First-principles data

We ran vdW-DF3-opt2 on a neutral Ag vacancy in Pd6Ag2B in Fm-3m (36-atom cell, from the pure elements) (remark: doubtful: it includes the strain energy of another functional's geometry) and found that its formation energy is 1.75 eV. When tantalum-site zirconium (ZrTa) (site 1 of 2) in hexagonal TaWMoP3 in P-6m2 (1 in every 6 substituted) is calculated with r²SCAN, the substitution energy is -0.70 eV. When sulfur-site nitrogen (NS) (site 4 of 7) in trigonal NbW3S7Te in P3m1 (1 in every 21 substituted) is calculated with r2SCAN+D3(BJ)-ATM+SOC, the density of states within about 0.4 eV of the Fermi level is 0.312 states/eV per atom. We ran HSE on a neutral vacant palladium site (VPd) in cubic HfPd3 in Pm-3m (hafnium-rich, 32 atoms/cell) (remark: doubtful: it includes the strain energy of another functional's geometry) and found that its formation energy is 1.33 eV. We ran HSE on the (001) surface of orthorhombic ZrPtGe in Pnma (3.8 Å slab) (remark: doubtful: it includes the strain energy of another functional's geometry) and found that its surface energy is 2.11 J/m². When the (010) surface of orthorhombic TaAu5 in Amm2 (8.4 Å slab) is calculated with PET-OMAD-S (machine-learned potential) (remark: doubtful: the cells may differ in a second way, such as a distortion that only some of them made, so their differences needn't come from the stated change), the surface energy is 1.33 J/m². When hexagonal TaVGe in P-62m is calculated with BLYP (remark: doubtful: it includes the strain energy of another functional's geometry), the formation energy is -0.13 eV per atom. We ran GGA-PBEsol on a beryllium substitutional (BeRu) in Ru (1 in every 36 substituted) and found that its substitution energy is 0.60 eV. We ran HISS on the (100) surface of Tl2PtCl5Br in I4mm (13.8 Å film) and found that its computed band gap is 3.33 eV. We ran r²SCAN on tetragonal Pt2CuIn in I4/mmm and found that its density of states within about 0.2 eV of the Fermi level is 0.267 states/eV per atom and its mean Fermi velocity is 9.998 10⁵ m/s. We ran r²SCAN on zirconium-site indium (InZr) in monoclinic ZrGe2N4 in Cc (25% In-doped) and found that its net spin moment of the cell is 1 μB and its largest spin moment on one atom is 0.554 μB. We ran GGA-PBEsol on orthorhombic Sc8C2Bi3Pb in Amm2 (remark: doubtful: it relaxed to a cell whose proportions differ from the given one's by over 8%) and found that its volume is 21.2 Å³ per atom. When the (11-20) surface of Cs2K2HgSb2 in R-3m (6.1 Å film) is calculated with r²SCAN, the surface energy is 0.19 J/m². When arsenic-site phosphorus (PAs) in triclinic Ca2Rh2As in P-1 (1 in every 6 substituted) is calculated with PET-OMat-S (machine-learned potential), the substitution energy is -0.43 eV. We ran r2SCAN+rVV10 on lithium-site magnesium (MgLi) in monoclinic Na2Li2RuO4 in C2/m (1 in every 6 substituted) (remark: not the ground state) and found that its computed widest gap near the Fermi level is 0.467 eV and its computed gap between filled and empty levels is 0.000 eV. We ran r²SCAN on tetragonal ordered MgIn0.75Ga0.25 in P4/mmm and found that its volume is 21.7 Å³ per atom.